First-principles data

PdMgO3 (R-3, No. 148) was studied in r²SCAN+rVV10, where its energy of formation equals -1.55 eV/atom. Within HSEsol, MgSe (P63/mmc) is found to have a net moment of 0.00 μB/atom. Ni2Sb (R-3m) was studied in r2SCAN, where its density equals 9.02 g/cm³ and its states at Fermi level equals 0.582 per eV per atom. Within r2SCAN, Nb4Hf4Ba6O19 (I4/mmm, No. 139) is found to have a volume of 14.6 Å³/atom. Within r²SCAN+rVV10, BiSbO3 (Pnma, No. 62) is found to have an energy of formation of -1.40 eV/atom. Within r²SCAN+D4, rhombohedral Sb2Se3 is found to have a net moment of 0.00 μB/atom. Within r²SCAN+D4, Cu8Bi7P16TeSe48 (C2, No. 5) (remark: the magnetic order is undecided) is found to have a largest atomic moment of 0.27 μB and a magnetisation of 0.01 T. PbY2F8 (C2/m) was studied in r²SCAN+rVV10, where its volume equals 13.2 Å³/atom. Fe3Mn5As4 (P-42m, No. 111) was studied in r2SCAN, where its density equals 6.91 g/cm³, its energy above competing phases equals 1 meV/atom, its cohesive energy equals 3.80 eV/atom and its states at Fermi level equals 0.07 per eV per atom. Within r2SCAN, Co2GaGe (Fm-3m) is found to have a shear modulus of 57 GPa and a Young's modulus of 154 GPa. Na2Ga4Th4N5 (P-3m1) was studied in r²SCAN+rVV10, where its bulk modulus equals 53 GPa. Within r2SCAN, UPb3O6 (C2/c, No. 15) is found to have a net moment of 0.00 μB/atom. TiLi2GeO5 (P4/nmm, No. 129) was studied in r²SCAN+rVV10, where its bulk modulus equals 107 GPa. Fe9O10 (P-1, No. 2) was studied in r²SCAN+U+rVV10, where its density equals 5.46 g/cm³ and its energy above competing phases equals 48 meV/atom. the (111) ScTh2La surface (P4/mmm, No. 123) was studied in r2SCAN (remark: on (111), C next to La, Sc and Th, H to Sc and Th), where its barrier to splitting gaseous CH4 in r2SCAN equals 0.72 eV, its barrier to splitting adsorbed CH4 in r2SCAN equals 0.85 eV, its transition-state energy for splitting CH4 in r2SCAN equals 0.72 eV and its energy of CH4's fragments side by side in r2SCAN equals -0.89 eV. the (110) Os4Ta3Li surface (Im-3m, No. 229) was studied in r2SCAN, where its surface energy equals 2.96 J/m2. Within r2SCAN, the (116) Ga6La surface (I4/mmm, No. 139) is found to have a surface energy of 0.58 J/m2. Within r²SCAN+U, Cu13O7 (P-1, No. 2) (remark: the magnetic order is undecided) is found to have a largest atomic moment of 0.41 μB, a magnetisation of 0.05 T, a size of the spin polarisation at Fermi level of 100 % and a lead of parallel spins over the best other order of -1 meV per magnetic atom. Within r2SCAN, CaThAsO8P (I-4m2, No. 119) is found to have a volume of 13.5 Å³/atom. Within r2SCAN, Mg3Co4GaSnGe3 (P4/nmm) is found to have a volume of 15.8 Å³/atom. Mn4Fe8Ru2Si4Bi5 (Cmmm, No. 65) was studied in r2SCAN, where its shear modulus equals 39 GPa and its Young's modulus equals 100 GPa. W2Co2K4N7 (P-1, No. 2) was studied in r2SCAN, where its energy of formation equals -0.40 eV/atom. Within r2SCAN, Ga2IrMn (I4/mmm, No. 139) is found to have a volume of 14.1 Å³/atom. ReY3O7 (C2221, No. 20) was studied in r²SCAN, at 300 K with vibrations, where its volume at 300 K with vibrations by r2SCAN equals 13.24 Å³ per atom.